Calculated properties

According to rev-vdW-DF2, Mo(N(CH3)2)4 adsorbed on Mo(110) precovered with 11.4 Si per nm² (1.75 nm² cell) (remark: includes a transfer of charge that depends on the cell, and is probably overstated) has a sum of net atomic Bader charges over the adsorbate of 0.54 e, a ΔΦ (after minus before adsorption) of -1.68 eV and a harmonic ν_max of the adsorbate of 3021 cm^-1.

According to r2SCAN+rVV10, the reaction Si-O + H2O → Si-OH + H-O of one molecule with one Si-O bond in amorphous SiO2 (low density) (product state for one 1.63 Å Si–O bond chosen for a low-energy transition state, attacked Si bonded to 4 O, leaving O bonded to 2 Si with a bond angle of 125°) (remark: the glass is a bond-switching model) has a Bader charge on the attacked Si atom of 3.26 e, a partial charge (Bader) on the leaving O of -1.45 e, a QTAIM charge of the molecule's O atom of -1.45 e and a Bader charge on the transferred H atom of 0.64 e.

At the ωB97X-D3(BJ) level, gaseous TaOI2⁺ (singlet, cation of: diiodooxotantalum) shows a net Hirshfeld charge on the Ta atom of 0.91 e, a net Hirshfeld charge on the O atom of -0.26 e and a Hirshfeld atomic charge of each I of 0.17 e.

According to harmonic transition-state theory on rev-vdW-DF2, Cl ligand loss on Al/Co-terminated CoAl(110) (Al(N(CH3)2)Cl2* → Al(N(CH3)2)Cl* + Cl*) (remark: this method missed its lab check on barriers) has a log10(k1/s⁻¹), forward step, T = 200 °C of 12.2, a log10(k1/s⁻¹), forward step, T = 300 °C of 12.3, a log10(k1/s⁻¹), forward step, T = 400 °C of 12.3, a 300 °C reverse rate constant per site at unit coverages, log10(k/s⁻¹) of 9.6 and a log10 of the reaction probability per incident gas molecule at 300 °C of 0.0.

At the scalar-relativistic CCSD(T) level, an isolated pair of neutral Cu and In atoms (lowest electronic state found, head-on collision, by centre-of-mass energy) (remark: not checked against measurements) shows a r_min(E = 1 eV) of 1.877 angstrom, a r_min(E = 3 eV) of 1.774 angstrom, a r_min(E = 10 eV) of 1.585 angstrom, a r_min(E = 30 eV) of 1.361 angstrom and a r_min(E = 300 eV) of 0.862 angstrom.

According to PBEsol on r2SCAN geometries, Co replacing Ru at the coherent twin interface with (10-12) twin plane in elemental ruthenium (space group P63/mmc) (remark: not checked against measurements; this method finds another magnetic state) has a segregation energy at the smaller site in the fault plane (negative = bound) of -0.503 eV.

According to LAK on r2SCAN geometries, a Zn atom (neighbours O at 1.92, 1.97 and 2.07 Å; nearest metal Zn at 2.70 Å; 1.84 Å from the defect) at an O vacancy (charge +1; the missing O was bonded to 1 In and 2 Zn; nearest metals Zn at 1.8 Å, In at 2.1 Å, Zn at 2.5 Å, In at 3.5 Å and In at 3.5 Å) in amorphous In-Zn-O with In:Zn = 2:1 (remark: not checked against measurements; a learned potential made the glass; the isotropic part lacks core polarization; this form is never the stable one in HSE06) has an isotropic HFCC of ⁶⁷Zn of 176 MHz, a ⁶⁷Zn hyperfine tensor eigenvalue closest to zero of 163 MHz, an intermediate-magnitude principal value of the ⁶⁷Zn hyperfine tensor of 168 MHz and a zinc-67 principal hyperfine parameter A of largest magnitude of 197 MHz.

At the PBE0-D3(BJ)/SMD//B3LYP-D4 level, the aqueous reaction of water with the SiCN model cluster Si(NH2)3-N(CH3)2 that breaks the Si–N bond (neat H₂O, associative path, 3 added explicit H₂O) (remark: this method missed its lab check; ωB97M-V's Si-N barriers are far below those from measured etch rates) shows a Gibbs free energy barrier at 25 °C (largest rise from the reactants or any preceding minimum) of 57.3 kJ mol⁻¹ and a log10 of the reaction rate per bond in 1/s from the Eyring equation for pure water at 25 °C of 2.8.

At the ωB97M-V/SMD//B3LYP-D4 level, the aqueous cleavage of the Sn-O bond of Sn(OH)3-OSi(OH)3 (a cluster model of a silicate of Sn) by acid hydrolysis with H3O⁺ (hydrolysis in 1 M etchant with 3 extra explicit solvent waters) (remark: this method missed its lab check; the metal has fewer neighbors than in many solids, so may react far more easily than its film; the metal may hold too few waters; ωB97M-V's barriers on metals are below measured ones; forms with a further bridge, which can be much lower, were left out) shows an electronic part (gas phase) of the Gibbs activation barrier at 25 °C of 83.3 kJ mol⁻¹, a continuum solvation contribution to the Gibbs energy of activation at 25 °C of -37.4 kJ mol⁻¹, a ΔZPE‡ at 25 °C of -1.4 kJ mol⁻¹, a finite-temperature enthalpy correction to the Gibbs free energy barrier (without ZPVE) at 25 °C of -1.7 kJ mol⁻¹ and a ΔG‡ − ΔH‡ at 25 °C (entropic term, −TΔS‡) of 2.4 kJ mol⁻¹.

According to a collision-limit estimate on ωB97M-V//PBE0-D3(BJ), the gas-phase reaction Bi(NEt2)3 → Bi(NEt2)2 + NEt2 (remark: not checked against measurements) has a log10 of the upper limit to the high-pressure-limit rate constant (s⁻¹) at 200 °C of 0.8, a log10 of the upper limit to the high-pressure-limit rate constant (s⁻¹) at 300 °C of 4.3 and a log10 of the upper limit to the high-pressure-limit rate constant (s⁻¹) at 400 °C of 6.7.

According to transition-state theory on optB88-vdW//r2SCAN+rVV10, the reaction HfCp(OMe)3 → HfC8H12O3* + H* + H* (in which further bonds part too; HfCp(OMe)3 = (cyclopentadienyl)trimethoxohafnium) on clean (110) facet of W (at a gas pressure of 10 Pa, in a 1.13 nm² simulation cell) (remark: r2SCAN+rVV10 missed its lab check on sticking probabilities; other bonds change too; with estimated vibrations) has a log10 of the net rate per site in s⁻¹ at 150 °C, ignoring competing reactions of 3.8, a log10 of the net rate per site in s⁻¹ at 250 °C, ignoring competing reactions of 4.1, a log10 of the net rate per site in s⁻¹ at 350 °C, ignoring competing reactions of 4.1 and a log10 of the net rate per site in s⁻¹ at 450 °C, ignoring competing reactions of 4.0.

According to ωB97M-V/SMD//B3LYP-D4 with 12 explicit outer waters plus a DLPNO-CCSD(T) correction found without them, the aqueous-phase redox equilibrium [SnF3(OH)2(H2O)]⁻ + 2 e⁻ + 2 H⁺ ⇌ [SnF3]⁻ + 3 H2O (remark: the method's mean absolute error on like measurements is 0.09 V) has an E°_red (vs. SHE) of 0.09 V.